Calculated properties

LDA predicts that Bi incorporated on the Se sublattice (Bi_Se) in ordered MoS₁.₅Se₀.₅ in P3m1 (1-in-4 replacement) (remark: doubtful) has a total spin moment m_s of the cell of 0.000 μB and a largest single-site spin moment (m_max) of 0.000 μB.